{"formula": "gas-phase dissociative ionization e⁻ + HNEtMe → CH2NHMe + CH3⁺ + 2 e⁻", "case": "parent molecule: ethylmethylamine", "xc": "r2SCAN-D4//ωB97X-D3(BJ)", "thermodynamic threshold (T = 0 K) [eV]": 13.25}